DFT results

r2SCAN+rVV10 run on clean Cu(100) surface after uptake of 3.9 F atoms/nm², 1.01 nm² surface cell (remark: from a provisional projection) finished: mean ICOHP of the intact back bonds to Cu before the modification (surface Cu bonded to 1 F of the added atoms) = -0.91 eV, mean ICOHP of the intact back bonds to Cu after the modification (surface Cu bonded to 1 F of the added atoms) = -0.78 eV